r²SCAN run on Cs2RbPdF6 in I4/mmm, No. 139 finished: largest local spin moment inside an integration sphere = 0.61 μB
r²SCAN run on VCo5Ir6 in Immm finished: largest local spin moment inside an integration sphere = 2.14 μB
r²SCAN run on NaLiUS3 in P21/m finished: largest local spin moment inside an integration sphere = 1.85 μB
r²SCAN run on CaIrVO6 in C2/c finished: largest local spin moment inside an integration sphere = 0.72 μB
r²SCAN run on Mg2RuPt9 in P4/mmm, No. 123 finished: largest local spin moment inside an integration sphere = 2.00 μB
r²SCAN run on Ti5Fe4Pd in P4/mmm finished: largest local spin moment inside an integration sphere = 1.80 μB
r²SCAN run on ZrTi2Ta in P4/mmm, No. 123 finished: largest local spin moment inside an integration sphere = 1.14 μB
r²SCAN run on YFeB4 in Pbam, No. 55 finished: largest local spin moment inside an integration sphere = 1.62 μB, average spin splitting within 1 eV below the valence band maximum = 0.040 eV, average spin splitting in the lowest 1 eV of unoccupied states = 0.042 eV, ΔE (lowest non-altermagnetic order minus lowest altermagnetic order) = 0.4 meV per magnetic atom